| formula | space group | system | theory | remark | transverse orbital magnetoresistance Δρ/ρ (averaged over three axes, with field times mean free path at 100 T nm) [%] | transverse orbital magnetoresistance Δρ/ρ (averaged over three axes, with field times mean free path at 1000 T nm) [%] | longitudinal orbital magnetoresistance Δρ/ρ (averaged over three axes, with field times mean free path at 100 T nm) [%] | longitudinal orbital magnetoresistance Δρ/ρ (averaged over three axes, with field times mean free path at 1000 T nm) [%] |
|---|---|---|---|---|---|---|---|---|
| orthorhombic TiNi2Cu | Pmmn | after r2SCAN structural relaxation, unit cell with a < c < b | r2SCAN + Boltzmann transport with a constant mean free path | not checked against measurements | 0.67 | 26 | 0.29 | 7.5 |
| orthorhombic YPdSn | Pnma | r2SCAN cell and atomic positions, with c > a > b | r2SCAN + Boltzmann transport with a constant mean free path | not checked against measurements | 2.4 | 48 | 1.4 | 25 |
| ZrRe2 | P63/mmc | r2SCAN structure | r2SCAN + Boltzmann transport with a constant mean free path | not checked against measurements | 0.95 | 33 | 0.31 | 6.9 |
| monoclinic Sc3RuC4 | C2/m | r2SCAN-optimized geometry with lattice parameters b < c < a | PBEsol + Boltzmann transport with a constant mean free path | not checked against measurements | 2.0 | 58 | 0.89 | 17 |